Simulation summary

1. Ba3MgIr2O9 [P-3m1], at a temperature of 600 K: r2SCAN (remark: metallic, and in good metals electrons carry most of the heat; the lattice part leaves out scattering by electrons, so may be too high) lattice thermal conductivity (kL) 3.1 W/(m·K), isotope-pure lattice thermal conductivity (LTC) 3.1 W/(m·K), lattice contribution to the thermal conductivity with 100 nm grains 2.5 W/(m·K), lattice thermal diffusivity αL 1.0 mm²/s, heat capacity at constant volume (Cv) 2.98 MJ/(m³ K), heat-capacity-weighted mean anharmonic linewidth relative to frequency (%) 5.1
2. CaMg3O4 [Pmmm], at a temperature of 600 K: r2SCAN lattice thermal conductivity (kL) 5.0 W/(m·K), isotope-pure lattice thermal conductivity (LTC) 5.1 W/(m·K), lattice contribution to the thermal conductivity with 100 nm grains 4.0 W/(m·K), lattice thermal diffusivity αL 1.4 mm²/s, heat capacity at constant volume (Cv) 3.68 MJ/(m³ K), heat-capacity-weighted mean anharmonic linewidth relative to frequency (%) 7.5
3. Li4TiO4 [Cmcm], at 300 K: r2SCAN a-axis lattice thermal conductivity 9.7 W/(m·K), lattice thermal conductivity along [010] 8.3 W/(m·K), phonon thermal conductivity parallel to c 12 W/(m·K)
4. NbO(AsO4) [P4/n], at 600 K: r2SCAN lattice thermal conductivity (kL) 4.5 W/(m·K), isotope-pure lattice thermal conductivity (LTC) 4.5 W/(m·K), lattice contribution to the thermal conductivity with 100 nm grains 3.6 W/(m·K), lattice thermal diffusivity αL 1.5 mm²/s, heat capacity at constant volume (Cv) 2.95 MJ/(m³ K), heat-capacity-weighted mean anharmonic linewidth relative to frequency (%) 3.0